Simulation summary

1. amorphous Ge₄₄Se₃₅Te₂₁: r2SCAN+rVV10 (remark: a learned potential made the glass; this method failed its lab check; its conductivities tend to be low) Allen–Feldman thermal conductivity κAF at 300 K 0.169 W/m-K, thermal diffusivity coefficient at 300 K 0.123 mm²/s
2. amorphous Nb₂O₅-TiO₂-HfO₂-ZrO₂ (molar ratio 42.9:27.1:18.6:11.4): r2SCAN+rVV10 (remark: a learned potential made the glass; this method failed its lab check; its conductivities tend to be low) Allen–Feldman thermal conductivity κAF at 300 K 0.847 W/m-K, thermal diffusivity coefficient at 300 K 0.365 mm²/s
3. amorphous Si69Al31 oxide: r2SCAN+rVV10 (remark: a learned potential made the glass; the cells have voids) dens. 2.37 g/cc
4. amorphous Te₄₀Ge₃₄As₂₆: r2SCAN+rVV10 (remark: a learned potential made the glass) specific heat capacity in the harmonic approximation at 100 K 0.193 kJ/(kg K), specific heat capacity in the harmonic approximation at 150 K 0.225 kJ/(kg K), specific heat capacity in the harmonic approximation at 200 K 0.239 kJ/(kg K), specific heat capacity in the harmonic approximation at 250 K 0.247 kJ/(kg K), specific heat capacity in the harmonic approximation at 300 K 0.251 kJ/(kg K), specific heat capacity in the harmonic approximation at 400 K 0.256 kJ/(kg K)
5. amorphous Si43N27C21H9 at 2.429 g/cm³: r2SCAN+rVV10 (remark: a learned potential made the glass) pressure P -8.0 GPa
6. amorphous Ti77Ta13Bi5Ga5 oxide: r2SCAN with HSE06's shift (remark: a learned potential made the glass) computed Tauc gap energy ET 4.035 eV, n(633 nm) 2.363
7. amorphous Te₅₃Si₄₀Ge₇: r2SCAN with HSE06's shift (remark: a learned potential made the glass) n(1550 nm) 3.175
8. amorphous Ge42S35Se23: r2SCAN+rVV10 (remark: a learned potential made the glass; this method failed its lab check; its conductivities tend to be low) κAF at 100 K 0.169 W/m-K, κAF at 150 K 0.185 W/m-K, κAF at 200 K 0.193 W/m-K, κAF at 250 K 0.197 W/m-K, κAF at 400 K 0.202 W/m-K, κAF at 500 K 0.203 W/m-K